Simulation summary

Task: estimate the r2SCAN with half a core hole result for an O atom (of a hydroxyl; neighbours Ga at 1.87 Å (which has 5 O), In at 2.10 Å (6 O); H at 0.995 Å; 1.0 Å from the defect) at interstitial H (charge +1; as a hydroxyl; nearest metals Ga at 2.3 Å, In at 2.6 Å, Ga at 2.6 Å, Zn at 2.7 Å and Ga at 2.9 Å) in amorphous-phase InGaZnO₄ (1 eV broadening, energy scale calibrated to ZnO's measured peak) (remark: not checked against measurements; a learned potential made the glass).
Answer: peak cross-section of the O K-edge absorption (the only peak) 1.41 Mb